Calculated properties

## rhombohedral aluminum monotelluride (AlTe) [R3m]
the RPA on formation and cohesion (on r2SCAN's orbitals) results
random-phase-approximation (RPA) formation energy: -0.56 eV atom⁻¹
RPA cohesive energy: 3.28 eV atom⁻¹

## tetragonal KIrO4 [I41/a]
DFT (r2SCAN) results
maximum local magnetic moment: 0.55 μ_B
saturation magnetisation μ_0M_s: 0.00 T
ferromagnetic stabilization energy relative to the lowest competing magnetic order: -7.9 meV per magnetic atom

## hexagonal MnPtGa(11-24) surface [P63/mmc]
DFT (r2SCAN) results
surface formation energy: 1.37 J/m^2

## Li2SrIn2Ge2 [R-3m], start: HSE06
G0W0@HSE06 with spin-orbit coupling results
energy margin of the class assignment at the G0W0 level: 0.35 eV
E_inv (G0W0, negative for inverted bands): -0.35 eV
persistent inversion energy in the single-shot GW approximation: -0.35 eV